tetragonal BaPt2As2 (I4/mmm), germanium at the arsenic position (Ge_As), 1 in 10 | HSE06 (remark: doubtful: it includes the strain energy of another functional's geometry) | substitution energy: 0.15 eV
Zr3AlC2 MAX phase, strontium at the zirconium position (Sr_Zr) (6-fold site), 1 in 18 | HSE06 | substitution energy: 5.88 eV
Ni8AgCu4Sn3 (Pmmm), In substituting for Sn (site 1 of 2), 1 in 6 | r²SCAN+rVV10 | substitution energy: 0.23 eV
tetradymite-type Bi2Te2Se (R-3m), iodine at the selenium position (I_Se), 1 in 7 | rVV10 (remark: doubtful) | substitution energy: 0.03 eV
orthorhombic CaLaIr (Pnma), strontium at the calcium position (Sr_Ca), 1 in 8 | PBEsol | substitution energy: 0.17 eV
orthorhombic Ti3GaO (Cmcm), molybdenum at the titanium position (Mo_Ti) (site 2 of 2), 1 in 18 | PBEsol | substitution energy: 1.57 eV
La3Sn4Bi (I4/mcm), Pb substituting for Sn, 1 in 16 | optPBE-vdW (remark: doubtful: it includes the strain energy of another functional's geometry) | substitution energy: 0.29 eV
orthorhombic Ga3Al4P7 (Imm2), tin at the aluminum position (Sn_Al) (site 1 of 2), 1 in 8 | WC (remark: doubtful: it includes the strain energy of another functional's geometry) | substitution energy: 2.02 eV
AlN (P42/mnm), Ga substituting for Al, 1 in 32 | PET-MAD-S 1.6 (machine-learned potential) | substitution energy: 1.99 eV
trigonal MgCd5S6 (P3m1), tellurium at the sulfur position (Te_S) (site 2 of 6), 1 in 18 | r²SCAN-L (remark: doubtful: it includes the strain energy of another functional's geometry) | substitution energy: 0.78 eV
Ga2Al3P3Sb2 (Cm), Zn substituting for Ga (site 1 of 2), 1 in 6 | MS2 (remark: doubtful: it includes the strain energy of another functional's geometry) | substitution energy: 0.65 eV
hexagonal Zr5InPb3 (P63/mcm), tin at the indium position (Sn_In), 1 in 4 | LDA (remark: doubtful: it includes the strain energy of another functional's geometry) | substitution energy: -0.50 eV
tetragonal Cu2TlInS4 (I-4), titanium at the indium position (Ti_In), 1 in 4 | PBEsol | substitution energy: -1.38 eV
MgCN2 (P63/mmc), In substituting for Mg, 1 in 18 | LDA (remark: doubtful: it includes the strain energy of another functional's geometry) | substitution energy: 4.10 eV
hexagonal Cu3Sn (P63/mmc), iridium at the copper position (Ir_Cu), 1 in 18 | HSE06 (remark: doubtful) | substitution energy: -0.04 eV
Ba4Ir2O9 (P-3m1), S substituting for O (5-fold site), 1 in 18 | MACE-MPA-0 (machine-learned potential) | substitution energy: 1.50 eV
La2Ir5Ni5 (Pmmm), Co substituting for Ir (next to 4 Ir and 4 Ni), 1 in 10 | PET-OMat-S (machine-learned potential) | substitution energy: 0.59 eV
trigonal HgO (P3221), manganese at the mercury position (Mn_Hg), 1 in 12 | HSE06 (remark: doubtful: it includes the strain energy of another functional's geometry) | substitution energy: -2.27 eV
monoclinic Y2InAlN4 (Pm), silicon at the aluminum position (Si_Al), 1 in 4 | SCAN+rVV10 (remark: doubtful: it includes the strain energy of another functional's geometry) | substitution energy: 1.13 eV
GaAl6P6Sb (Cm), Hg substituting for Al (site 4 of 6), 1 in 18 | SevenNet-0 (machine-learned potential) | substitution energy: 0.88 eV
rhombohedral SiGe (R3), magnesium at the silicon position (Mg_Si) (site 3 of 4), 1 in 24 | HSE06 (remark: doubtful: it includes the strain energy of another functional's geometry) | substitution energy: 2.08 eV
Ti2TeSe6, antimony at the tellurium position (Sb_Te) in a sheet, 1 in 5 | r2SCAN | substitution energy: -0.64 eV
wurtzite-derived ZnSiN2, indium at the silicon position (In_Si), 1 in 8 | r2SCAN | substitution energy: 6.01 eV
trigonal Au7In3 (P-3c1), copper at the gold position (Cu_Au) (next to 7 Au and 3 In), 1 in 42 | LDA (remark: doubtful: it includes the strain energy of another functional's geometry) | substitution energy: 0.23 eV